First-principles data

Compound & Case & Functional & Remark & O 1s binding energy (referenced to the vacuum level of the adsorbate-free surface, calibrated to one measured line) [eV] & O 1s core-level shift with respect to the substrate line [eV] & O 1s CLS in the initial-state approximation, relative to the substrate peak [eV] & O 1s final-state shift vs. the substrate line [eV] \\
\hline
pristine surface of amorphous HfO$_2$ & O atom (in CH3O; bonded to C, and to Hf of the surface) of reacted MeOH (split into CH3O (on Hf) and H (on O)), θ = 0.84 nm⁻² & r2SCAN ΔSCF on r2SCAN+rVV10 geometries & its lab check passed, but had no case like this; one small patch, and a learned potential made the glass; other products may be lower & 536.02 & 0.42 & -0.26 & 0.68 \\